PBE+D3(BJ) gives Bi2Sb2STe5 (space group Pm) a formation energy per atom of -0.20 eV per atom.
r²SCAN predicts that Pt4GeSi3 (space group Pm) (remark: doubtful: it includes the strain energy of another functional's geometry) has a formation energy per atom of -0.63 eV per atom.